DFT results

| Compound | Space group | Case | Functional | Remark | Result |
|---|---|---|---|---|---|
| the Σ59 (3 3 10)[1-10] symmetric tilt grain boundary in bcc Mo | - | - | PBEsol | the same calculation in r2SCAN missed its lab check | grain boundary energy 2.151 J/m² |
| the gas-phase dissociative ionization e⁻ + WO2Br2 → WOBr2 + O⁺ + 2 e⁻ | - | - | PBE0-D3(BJ)//ωB97X-D3(BJ) | not checked against measurements; a ground state's spin is unsure | thermochemical threshold energy at 0 K 20.70 eV |
| Rh | Fm-3m | freestanding (100) thin film (t = 1.14 nm), slab of 6 atomic layers, ordered H adlayer (6.9 atoms/nm²) on the top surface, 300 K, transport along [011], projected onto atomic spheres | r²SCAN | - | share of the ballistic conductance (on the adsorbed H) 0.1 %; share of the ballistic conductance (layer 1 from the top) 16.1 %; share of the ballistic conductance (layer 2 from the top) 16.4 %; share of the ballistic conductance (layer 3 from the top) 15.7 %; share of the ballistic conductance (layer 4 from the top) 15.9 %; share of the ballistic conductance (layer 5 from the top) 17.9 % |
| amorphous SiBCN with 8 at.% H (Si28B24N54C8H10 model) | - | reaction B-N + NH3 → B-NH2 + H-N of one molecule with one B-N bond, one site selected for a low TS, d(B–N) = 1.48 Å, neighbors: 2 N + 1 C (attacked B), 2 B + 1 Si (leaving N), angles to the bond at N = 102°, 112° | r2SCAN+rVV10 | the glass is a bond-switching model; other bonds change too; this glass's gap and easiest reactions may be those of defects; the molecule falls apart with next to no barrier | zero-point correction to the reaction energy (from the free gas and the empty glass) 0.13 eV |
| gas-phase dissociative ionization e⁻ + SiMe2(NMe2)2 → SiMe(NMe2)2 + CH3⁺ + 2 e⁻ | - | - | CCSD(T)//ωB97X-D3(BJ) | not checked against measurements | thermochemical threshold energy at 0 K 13.72 eV |
| CoSn-type RhPb | - | - | r2SCAN + spin-orbit coupling | not checked against measurements; the lattice has imaginary phonons at 295 K in one or more functionals | product ρλ of resistivity and mean free path (constant mean free path, along a) 56.0 ×10⁻¹⁶ Ω m²; product ρλ of resistivity and mean free path (constant mean free path, along c) 6.49 ×10⁻¹⁶ Ω m²; product ρλ of resistivity and mean free path (constant mean free path, averaged over directions) 15.8 ×10⁻¹⁶ Ω m² |
| beta-Si3N4 | P63/m | Re on Si's site, net spin 0 μB at charge -1 and 1 μB at charge -2, in a metastable form at charge -1 | HISS | one charge is never the lowest (negative U); such values missed their lab check | emission width at 0 K (electron capture at charge -1) 0.51 eV; emission width at 0 K (hole capture at charge -2) 0.53 eV |
| Al2O3/cation-terminated In0.5Ga0.5As(001) | - | Ga atom (bonded to 1 O at 1.80 Å and 2 As at 2.42 to 2.50 Å; 0.0 Å from the defect's centre; 0.9 Å into the In0.5Ga0.5As from the interface) at a Ga dangling bond (backed by two As and one O) (charge +1; 0.9 Å into the In0.5Ga0.5As from the interface) in a stack | PBEsol ΔSCF on HSE06 geometries | atoms' shifts narrowly missed their lab check; one small model of the interface; the alloy is an ordered stand-in | core-level Ga 2p binding-energy shift (relative to the mean line inside the In0.5Ga0.5As without the defect) 0.61 eV; initial-state part of the Ga 2p shift (relative to the mean line inside the In0.5Ga0.5As without the defect) 0.25 eV; final-state (screening) part of the Ga 2p shift (relative to the mean line inside the In0.5Ga0.5As without the defect) 0.36 eV |
| dried amorphous SiO2, with strained, exposed Si and 1.4 free OH per nm² | - | Al atom (in CH3AlCl; bonded to C and Cl, and to O of the surface) of reacted AlMe2Cl (split into CH3AlCl (on O) and CH3 (on Si)), coverage 0.69 per nm² | HSE06 ΔSCF on r2SCAN+rVV10 geometries | not checked against measurements; one small patch, and a learned potential made the glass; the surface is metastable, as it has a lower form; other products may be lower | core-level Al 2p3/2 binding-energy shift (relative to Al bonded to 2 C and Cl in gaseous AlMe2Cl) 0.47 eV |
| SiCl3CH3(ads) → CH3(ads) + SiCl3(ads) on TiSi(210) (Si termination, cell axes b < c < a) | - | - | rev-vdW-DF2 | this method missed its lab check; a lower path, on which other bonds change too, may exist | activation barrier from the adsorbed reactant 1.97 eV; energy of the transition state relative to the gas-phase reactant 1.35 eV |
| the reaction SiHF2* → SiHF* + F* on Si-terminated NiSi2(111) | - | - | rev-vdW-DF2 | not checked against measurements | reaction energy (each species adsorbed separately) 0.11 eV |
| 4H-SiC | - | argon at an interstitial site, atoms exchanged with reservoirs of the pure elements | HSE06 | a lower state may be missing; not checked against measurements | formation energy with Fermi level in mid gap 13.69 eV; most stable charge with Fermi level in mid gap 1 e; formation energy with Fermi level at valence band top (charge +2) 10.74 eV; formation energy with Fermi level at valence band top (charge +1) 12.12 eV; formation energy with Fermi level at valence band top (charge 0) 13.70 eV |
| hydrolysis of the Si–Ge bond in the SiGe cluster model SiH3-GeH3 by H2O in aqueous solution | - | +3 explicit H2O, pure H2O, associative, not the lowest path found | PBE0-D3(BJ)/SMD//B3LYP-D4 | this method missed its lab check; rough, as a constrained structure stands in for a saddle; ωB97M-V's barriers for Ge and SiGe are far above those from measured etch rates | Gibbs energy barrier at 25 °C (largest rise from the reactants or any minimum reached first) 123.9 kJ/mol |
| hydroxylated α-Al2O3(0001) with a bridging OH density of 15.3 nm⁻² | - | band of the Al-O stretch of OH bonded to two Al and Hf (mixed with the skeletal bend at Al bonded to six O; the higher in wavenumber of 2 such; one mode per cell) at the reacting site after the step O-H* + O-HfCl3* → (O)2HfCl2* + HCl (earlier: HfCl4 binds at O-H and loses Cl as HCl), supercell cross-section 1.4 nm² | PBEsol | not checked against measurements; the product may have lower forms; less sure, as it couples to atoms that were held; rough, from few k-points | infrared intensity (per cell, summed over both in-plane directions) 82 km/mol |
| amorphous InGaZnO4 (a-InGaZnO4) | - | O atom (bonded to 2 In, 1 Ga and 1 Zn; 3.71 Å from the defect) at interstitial H (charge +1; as a hydroxyl; nearest metals Ga at 2.3 Å, Zn at 2.5 Å, Zn at 2.5 Å, In at 2.6 Å and Zn at 2.7 Å) | r²SCAN | such values missed their lab check; a learned potential made the glass; the sign means little, as η is near 1 | quadrupole coupling C_Q of ¹⁷O 2.32 MHz; field-gradient asymmetry η 0.91 |
| S-adsorbed Ni(100) (θ = 8.3 S/nm², initially adsorbate-free surface) | - | reaction 1/2 S2(g) → S(surface), 0.96 nm^2 surface supercell | RPBE//r2SCAN+rVV10 | r2SCAN+rVV10 missed its lab check; its electronic state is in doubt | mean reaction energy (from zero up to this coverage) -2.50 eV; mean reaction energy (from 4.2 per nm² up to this coverage) -2.03 eV |
| ScAgSn | P-62m | crystal structure from r2SCAN | r²SCAN | - | product ρλ of resistivity and mean free path (constant mean free path, along a) 93.8 ×10⁻¹⁶ Ω m²; product ρλ of resistivity and mean free path (constant mean free path, along c) 43.9 ×10⁻¹⁶ Ω m²; product ρλ of resistivity and mean free path (constant mean free path, from the conductivity's mean over directions) 68.0 ×10⁻¹⁶ Ω m² |
| AlH3(ads) → AlH2(ads) + H(ads) on the Cu(111) surface | - | - | RPBE//rev-vdW-DF2 | - | activation barrier from the adsorbed reactant 0.05 eV; energy of the transition state relative to the gas-phase reactant -1.16 eV |
| zinc blende InP | - | germanium diffusing interstitially, path: the lowest for long-range travel, charge +2 | HSE06 | the same calculation in r2SCAN missed its lab check | migration volume (positive if pressure raises the barrier) 3.3 Å³; slope of the migration barrier with tensile biaxial strain in the (001) plane -13 meV/%; slope of the migration barrier with tensile strain under uniaxial stress along [110] (minimum over orientations) -32 meV/%; slope of the migration barrier with tensile strain under uniaxial stress along [110] (maximum over orientations) 19 meV/% |
| interstitially incorporated H2 molecule in amorphous indium-zinc oxide (In:Zn molar ratio of 2:1) | - | Fermi level at the CBM, referenced to gas-phase H2 | DD-PBE0 | a learned potential made the glass; not checked against measurements | standard deviation over sites beside voids of the formation energy (charge 0, where H2 splits as it settles) 0.24 eV; standard deviation over sites beside voids of the formation energy (charge 0, where H2 stays whole) 0.06 eV |
| AlH(CH2CHCH2) adsorbed on Al/Rh-terminated RhAl(110) | - | - | rev-vdW-DF2 | - | shortest bond from adsorbate Al to surface Rh 2.40 Å; shortest bond from adsorbate Al to surface Al 2.91 Å; shortest bond from adsorbate H to surface Rh 1.65 Å; longest Al-C bond length within the adsorbate 2.52 Å; longest C-C bond length within the adsorbate 1.48 Å; Al-H bond length within the adsorbate 2.02 Å |
| clean (0001) facet of Co | - | reaction TiCl4 → TiCl3* + Cl*, simulation cell cross-section 0.84 nm² | optB88-vdW//r2SCAN+rVV10 | r2SCAN+rVV10 missed its lab check on barriers | activation barrier (from the adsorbed state) 0.23 eV; transition-state energy (relative to the separated reactants) -2.10 eV |
| bare TiN(100) surface | - | reaction MoO2Cl2 → MoO2Cl* + Cl* at a full inhibitor layer of butylamine (bound by BuNH2 → C4H10N* + ½ H2; 5.6 per nm²), surface cell area 1.78 nm², p = 10 Pa | transition-state theory on rev-vdW-DF2//r2SCAN+rVV10 | not checked against measurements; from a constrained structure, not a true saddle; the inhibitors move aside, over an unknown barrier; the rate leaves out the wait in a deeper state, so may be far too fast; the top may be a constrained point on the way into the layer; with estimated vibrations | log10 of the net rate per site in s⁻¹, ignoring competing reactions (250 °C) -3.4; log10 of the net rate per site in s⁻¹, ignoring competing reactions (400 °C) -2.7; log10 of the net rate per site in s⁻¹, ignoring competing reactions (550 °C) -2.3 |
| RhSi | P2_13 | - | PBEsol + defect scattering theory | not checked against measurements; only the initial slope, as a whole at.% may add far less | residual resistivity per at.% of excess Si (dilute limit, with Rh vacancy as the compensating defect) 190 μΩ cm |
| CH2CNC(ads) → CHCNC(ads) + H(ads) on the Ru(10-15) surface | - | - | rev-vdW-DF2 | not checked against measurements | reaction energy (each species adsorbed separately) -0.11 eV |
| wurtzite AlN with Be on 4.17% of the cation sites and Si on 4.17% of the cation sites | - | stress-free, one quasi-random Al44Be2Si2N48 cell | r2SCAN+rVV10 | - | mean Born effective charge of Al (perpendicular to c) 2.53 e; mean Born effective charge of Al (along c) 2.69 e; mean Born effective charge of Be (perpendicular to c) 1.80 e; mean Born effective charge of Be (along c) 1.88 e; mean Born effective charge of Si (perpendicular to c) 3.04 e; mean Born effective charge of Si (along c) 3.20 e |
| Ga-Zn-O in the amorphous phase (Ga:Zn at. ratio 1:5) | - | O atom (bonded to 4 Zn; 2.77 Å from the defect) at an O vacancy holding one H (charge +1; as H on metal; the missing O was bonded to 1 Ga and 2 Zn; nearest metals Ga at 1.9 Å, Zn at 2.0 Å, Zn at 2.6 Å, Zn at 2.8 Å and Zn at 2.9 Å) | LAK on r2SCAN geometries | such values missed their lab check; a learned potential made the glass; includes a lasting rearrangement of the glass | quadrupole coupling C_Q of ¹⁷O -1.87 MHz |
| BCl3(ads) on bare monoclinic-phase HfO2(001) | - | coverage 0.95 per nm², reacted: split into BCl2 (on Hf and O) and Cl (on Hf), 1 B-Cl bond opened | r2SCAN+rVV10 | not checked against measurements; the surface is metastable, as it has a lower form; other products may be lower | reactive adsorption energy from the gas (negative if exothermic) -4.66 eV |
| Ge-doped In2O3 (Ia-3, 6.25% of In sites substituted, 1.9×10²¹ cm⁻³) | - | periodic supercell, dopant charge state q = 0, site next to 6 O, undoped r2SCAN cell parameters, site point group -3, SOC not included | TASK on r2SCAN geometries | not checked against measurements; another form is close in energy, and other methods may prefer it | Fermi level above the conduction band edge 1.618 eV |
| aqueous cleavage of the Si-C bond of Si(OH)3-CH2OH (a cluster model of a low-k film, as made or after a plasma) by F⁻ | - | microsolvated by 3 extra waters, 1 mol/L etchant, associative route | PBE0-D3(BJ)/SMD//B3LYP-D4 | this method missed its lab check; the change with temperature is unreliable | log10 of the Eyring rate per bond in s⁻¹ (80 °C, 1 mol/L of etchant) -9.7 |
| dissociation of TaClBr into TaBr and Cl in the gas phase | - | - | ωB97M-V//ωB97X-D3(BJ) | not checked against measurements; includes a large, rough spin-orbit shift; a ground state's spin is unsure | bond dissociation energy at 0 K 4.95 eV |
| gaseous Ta(NtBu)Br2⁺ | - | singlet, cation of: dibromo(tert-butylimido)tantalum | ωB97X-D3(BJ) | - | zero-point energy 3.522 eV |